Task: estimate the PET-OMat-S (machine-learned potential) result for Au5AsS4 [P-1] (remark: doubtful: it relaxed to a cell whose proportions differ from the given one's by over 8%).
Answer: formation energy 0.0 eV/atom

Task: estimate the DFT-PBEsol result for ordered Ga0.8Al0.2Sb [Cm] (remark: doubtful: it relaxed to a cell whose proportions differ from the given one's by over 8%).
Answer: formation energy -0.1 eV/atom

Task: estimate the DFT-PBEsol result for RhPdIn2 [P4/mmm] (starting from P4/mmm structure 1).
Answer: formation energy -0.5 eV/atom

Q: What does BLYP give for ZrMn2P2 [I4/mmm]?
A: The formation energy is -0.7 eV/atom.

Task: estimate the MACE-MPA-0 (machine-learned potential) result for V5CoSi2 [P-4m2].
Answer: formation energy -0.5 eV/atom

Task: estimate the DFT (r2SCAN) result for PbSnHgSe3 [Imm2].
Answer: formation energy -0.4 eV/atom

Q: What does PET-MAD-S 1.6 (machine-learned potential) give for Li2ZnBr2I2 [P1]?
A: The formation energy is -1.4 eV/atom.

Task: estimate the DFT (r2SCAN) result for ordered Mg0.875Zn0.125O [R-3m].
Answer: formation energy -2.9 eV/atom

Q: What does DFT (LDA) give for CaLaGeSn [Amm2]?
A: The formation energy is -0.7 eV/atom.

Q: What does DFT-PBEsol give for FePbGe [P42/mcm]?
A: The formation energy is 0.2 eV/atom.

Task: estimate the hybrid DFT (HSE06) result for Pb2CuInO3S [P4/nmm].
Answer: formation energy -0.9 eV/atom

Q: What does rVV10 give for C34H54Se2 [P-1]?
A: The formation energy is -0.2 eV/atom.

Task: estimate the DFT (r2SCAN) result for MgNiN [P4/mmm].
Answer: formation energy -0.5 eV/atom

Q: What does DFT-PBEsol give for NaLiHgTe2 [I-4m2]?
A: The formation energy is -0.6 eV/atom.

Task: estimate the DFT (LDA) result for Ba4C2N4Br2ICl [P1] (remark: doubtful: it includes the strain energy of another functional's geometry).
Answer: formation energy -1.7 eV/atom

Q: What does DFT (LDA) give for CoW [Pm-3m] (remark: not the ground state; doubtful)?
A: The formation energy is 0.3 eV/atom.

Q: What does GAM give for Li2HSbS4 [P1]?
A: The formation energy is -0.5 eV/atom.

Q: What does hybrid DFT (HSE06) give for UNi2P2O10 [P-1]?
A: The formation energy is -2.5 eV/atom.

Q: What does r2SCAN+rVV10 give for Rh3Te4 [R-3m]?
A: The formation energy is -0.3 eV/atom.

Task: estimate the PET-MAD-S 1.6 (machine-learned potential) result for Sr2RuAuZn6 [C2/m] (remark: doubtful).
Answer: formation energy -0.3 eV/atom

Task: estimate the DFT-PBEsol result for RaPbCl6 [R-3].
Answer: formation energy -1.4 eV/atom

Task: estimate the AM05 result for CaAuAl4Ge2 [R-3m] (remark: doubtful: it includes the strain energy of another functional's geometry).
Answer: formation energy -0.4 eV/atom

Q: What does MS-B86bl give for Mg4Pd2GaAl [P-6] (remark: doubtful: it includes the strain energy of another functional's geometry)?
A: The formation energy is -0.5 eV/atom.

Q: What does BEEF-vdW give for Ti3Ni5Al4 [Pmm2] (remark: doubtful: it includes the strain energy of another functional's geometry)?
A: The formation energy is -0.4 eV/atom.

Q: What does DFT-PBEsol give for Ba2SnSeS6 [Pmn21]?
A: The formation energy is -1.0 eV/atom.

Q: What does MACE-MPA-0 (machine-learned potential) give for HfZr2Si2 [P3m1]?
A: The formation energy is -0.3 eV/atom.

Q: What does DFT (r2SCAN) give for Sn4Cd2S3Te3 [Pm] (remark: doubtful: it includes the strain energy of another functional's geometry)?
A: The formation energy is -0.4 eV/atom.

Task: estimate the r2SCAN+D4 result for Al5Ga3P4As4 [Cm].
Answer: formation energy -0.3 eV/atom

Task: estimate the optB88-vdW result for La3Pd4Cd4 [Immm] (remark: doubtful: it includes the strain energy of another functional's geometry).
Answer: formation energy -0.7 eV/atom

Task: estimate the DFT (r2SCAN) result for MgPb5Se2Te4 [P3m1].
Answer: formation energy -0.5 eV/atom

Q: What does PET-MAD-S 1.6 (machine-learned potential) give for Ti2TaRu3 [Cmmm]?
A: The formation energy is -0.7 eV/atom.

Task: estimate the N12 result for CaMgSc8Cd2Zn4 [P2/m] (remark: doubtful: it includes the strain energy of another functional's geometry).
Answer: formation energy -0.1 eV/atom